Computed values

Formula; Case; Functional; Remark; O K-edge absorption onset at a cross section of 0.25 Mb [eV]; Absorption-weighted mean photon energy ⟨E⟩ at the O K edge from 528 to 548 eV [eV]; O K-edge XANES peak energy (peak 1 of 4) [eV]; Position of the 2nd of 4 oxygen K-edge absorption peaks [eV]; O K-edge absorption peak energy (3rd of 4 peaks) [eV]; O K-edge XANES peak energy (peak 4 of 4) [eV]
InGaZnO4 quenched into the amorphous state at 270 K ps⁻¹; "O atom (of a hydroxyl; neighbours Zn at 2.09 Å (which has 4 O), In at 2.18 Å (5 O), In at 2.23 Å (5 O); H at 1.027 Å; 1.03 Å from the defect) at interstitial H (charge +1; as a hydroxyl; nearest metals In at 2.4 Å, In at 2.6 Å, Zn at 2.8 Å, Zn at 2.8 Å and Ga at 2.8 Å), 1 eV broadening, energy scale calibrated to ZnO's measured peak"; r²SCAN with half a core hole; "such values missed their lab check; a learned potential made the glass"; 532.80; 540.07; 534.6; 537.8; 541.7; 545.9